Calculated properties

Zn4SeS3 [P-43m], Ge on Zn's site, an ordered alloy by DD-RSH-CAM => shortest Ge–S separation, defect charge +2 2.23 Å, Ge off-site displacement, q = +2 0.05 Å, shortest Ge–S separation, defect charge 0 2.53 Å, Ge off-site displacement, q = 0 0.36 Å, shortest Ge–S separation, defect charge -1 2.53 Å, Ge off-site displacement, q = -1 0.81 Å